Computed values

Task: estimate the hybrid DFT (HSE06) result for Sr_Ge in rhombohedral GeTe.
Answer: distance from the Sr atom to its nearest neighbour, Te (charge 0) 3.16 Å and displacement of the Sr atom from the lattice site (charge 0) 0.24 Å

Task: estimate the hybrid DFT (HSE06) result for Sr_Cd in ordered Mg0.75Cd0.25Te [P-43m] (an ordered alloy) (remark: this charge state isn't settled).
Answer: distance from the Sr atom to its nearest neighbour, Te (charge 0) 3.12 Å and displacement of the Sr atom from the lattice site (charge 0) 0.01 Å